Calculated properties

Q: What does RPBE give for Ta substituting for Al at the Σ5 (310)[001] symmetric tilt grain boundary in CsCl-type RhAl (one solute atom per 0.84 nm²) (remark: not checked against measurements)?
A: The segregation energy at the most stable site, relative to a substitutional site in bulk RhAl (negative = favorable segregation) is -0.90 eV.

Task: estimate the r2SCAN result for Mn-for-Al substitution at the coincidence-site-lattice interface of RhAl(110) with O-terminated α-quartz SiO$_2$(0001) (one impurity atom per 1.25 nm², near-coincidence match of 10:6 surface cells, in-plane rotation 0°, misfit accommodated by straining SiO$_2$ 0.9% and -1.1%) (remark: not checked against measurements; an idealized interface, with no sites tried inside the SiO2; the partner has distorted).
Answer: segregation energy at the most stable site, relative to a substitutional site in bulk RhAl (negative = favorable segregation) 0.38 eV